Calculated properties

[rVV10] SnZnS2 [P-6m2]: theoretical energy band gap = 0.45 eV
[revTPSS] ordered In0.75Ga0.25N [R3m]: theoretical energy band gap = 0.00 eV
[r2SCAN] TaCrN2 [P4/mmm]: theoretical energy band gap = 0.00 eV
[HSE06] ordered PbS0.6Se0.4 [R-3m], +4.5% biaxial strain in the (0001) plane: theoretical energy band gap = 0.27 eV